Calculations on SiC: 4H-SiC with 2 C added and 1 Si removed, structure 0620be with PBEsol yield an E_rel (start = 0) of 0.80 eV.
Calculations on Si: silicon with 3 B, 1 N and 1 H added, and 3 Si removed, in charge state −2, structure 5504c2 with PBEsol yield an E_rel (start = 0) of -0.25 eV.